First-principles data

Calculations on a free-standing (100) film of 8 cation layers cut from tetragonal (P42/nmc) HfO2 (indexed on a 3.6 × 3.6 × 5.2 Å cell, with 3 NH3 taken up on each face per 37 Å² cell) with r2SCAN on r2SCAN+rVV10 geometries (remark: not checked against measurements) yield a surface energy (mean of both faces, relative to the crystal and free NH3 at 0 K) of 0.30 J/m², an energy relative to the bulk monoclinic (P21/c) phase and free NH3 at 0 K of 233.1 meV per cation and an energy of the crystal that it was cut from relative to the bulk monoclinic (P21/c) phase of 147.5 meV per cation.
With r2SCAN on r2SCAN+rVV10 geometries, we obtain for a free-standing (010) film of 6 cation layers cut from antipolar orthorhombic (Pbca) ZrO2 (indexed on a 10.1 × 5.3 × 5.1 Å cell, at +1.5% biaxial strain, bare) (remark: not checked against measurements) a surface energy (mean of both faces, relative to the equally strained crystal) of 1.58 J/m², an energy relative to the bulk monoclinic (P21/c) phase without strain of 485.3 meV per cation, an energy of the equally strained crystal that it was cut from relative to the bulk monoclinic (P21/c) phase without strain of 52.3 meV per cation and a magnitude of the difference between its faces' vacuum levels of 0.00 eV.
With r2SCAN on r2SCAN+rVV10 geometries, we obtain for a free-standing (100) slab of polar orthorhombic (Pca21) Hf0.5Zr0.5O2 with 4 cation layers (polar axis along c, alternating Hf and Zr planes, 2 H2O adsorbed per 26 Å² surface cell on each side) (remark: the same calculation in r2SCAN+rVV10 missed its lab check) a surface energy (mean of both faces, relative to the crystal and free H2O at 0 K) of -0.09 J/m² and an energy change from the bare film (per H2O taken up, negative if favorable) of -1.314 eV.